1. a-InGaZnO4 obtained at a quenching rate of 270 K ps⁻¹, Ga atom (bonded to 4 O; 2.92 Å from the defect) at an O vacancy (charge +2; the missing O was bonded to 1 In, 1 Ga and 1 Zn; nearest metals Zn at 1.7 Å, In at 2.1 Å, Ga at 2.9 Å, Zn at 3.2 Å and Zn at 3.5 Å): r2SCAN (remark: such values missed their lab check; a learned potential made the glass; includes a lasting rearrangement of the glass) nuclear quadrupole coupling constant C_Q of ⁷¹Ga -13.7 MHz, ηQ 0.31